PF3 adsorbed on Ni-terminated δ-Ni2Si(100) (axes b < a < c), 1.05 nm² of surface per periodic cell
functional: rev-vdW-DF2
work function at an adsorbate density of 1.0 nm⁻²: 5.18 eV
Bader net charge per adsorbed species (mean) at 1.0/nm²: -0.02 e
work function at an adsorbate density of 1.9 nm⁻²: 5.33 eV
Bader net charge per adsorbed species (mean) at 1.9/nm²: -0.01 e
work function at an adsorbate density of 2.9 nm⁻²: 5.45 eV
Bader net charge per adsorbed species (mean) at 2.9/nm²: -0.01 e

a-SiOC with 9% C and no H, with a single K interstitial, charge state q = +1, lowest-energy site per supercell, averaged over supercells
functional: r2SCAN meta-GGA
remark: this method missed its lab check; the glass is a bond-switching model
minimum interatomic distance to K: 2.78 Å

amorphous InGaZnO4 (cooled at 3 K/ps), O atom (of a hydroxyl; neighbours Zn at 2.01 Å (which has 4 O), Zn at 2.03 Å (4 O), In at 2.19 Å (6 O); H at 1.004 Å; 1.0 Å from the defect) at interstitial H (charge +1; as a hydroxyl; nearest metals Zn at 2.4 Å, Zn at 2.4 Å, In at 2.6 Å, Zn at 2.7 Å and In at 2.9 Å)
functional: HSE06 on r2SCAN geometries
remark: such values missed their lab check; a learned potential made the glass
¹⁷O NMR quadrupolar coupling parameter C_Q: -4.15 MHz
η (EFG): 0.55

an isolated pair of neutral B and Cl atoms, lowest electronic state found, relative to the separate atoms
functional: scalar-relativistic CCSD(T)
remark: not checked against measurements
V(r = 0.7 Å): 102.4 eV
V(r = 0.8 Å): 64.58 eV
V(r = 0.9 Å): 38.14 eV
V(r = 1 Å): 20.77 eV
V(r = 1.1 Å): 9.816 eV
V(r = 1.2 Å): 3.102 eV

the gas-phase reaction Ru(C2H5)Cp(CO)2 + SiH(NH2)3 → RuHCp(CO)2 + Si(NH2)3(CH2CH3), second reactant: a molecular model of a hydride on nitride; surface modeled: silicon nitride
functional: ωB97M-V//ωB97X-D3(BJ)
remark: not checked against measurements; part of the path wasn't followed, so the barrier may be higher
enthalpy barrier at 298 K with respect to the free reactants on the singlet potential energy surface: 171.0 kJ/mol

SrPt3Al2 [P6/mmm]
functional: HSE06 hybrid DFT
remark: not checked against measurements; the lattice has imaginary phonons at 295 K in one or more functionals
(ρ₀λ)_a, constant mean free path: 38.1 ×10⁻¹⁶ Ω m²
(ρ₀λ)_c, constant mean free path: 7.46 ×10⁻¹⁶ Ω m²
direction-averaged ρ₀λ product (constant mean free path approximation): 16.1 ×10⁻¹⁶ Ω m²

bare TiN(100), reaction [C4H10N]* + MoCl5 → Cl* + [C4H10N]MoCl4 at a full inhibitor layer of butylamine (bound by BuNH2 → C4H10N* + ½ H2; 5.6 per nm²), 1.78 nm² cell, gas at 10 Pa
functional: transition-state theory on r2SCAN+rVV10
remark: not checked against measurements; from a constrained structure, not a true saddle; the adsorbed precursor is ionized, so this holds only at about one per cell; the top may be a constrained point on the way into the layer; with estimated vibrations
Arrhenius activation energy at 400 °C, relative to the adsorbed state: 0.46 eV
log10 of the forward prefactor in s⁻¹ at 400 °C, with the adsorbed state as the initial state: 12.2
log10(k/s⁻¹) from the adsorbed state at 400 °C: 8.8

GaH(OH)2(g) dissociating to GaH(OH)(g) and OH(g)
functional: B2GP-PLYP-D3(BJ)//ωB97X-D3(BJ)
remark: not checked against measurements
bond cleavage energy at 0 K: 4.49 eV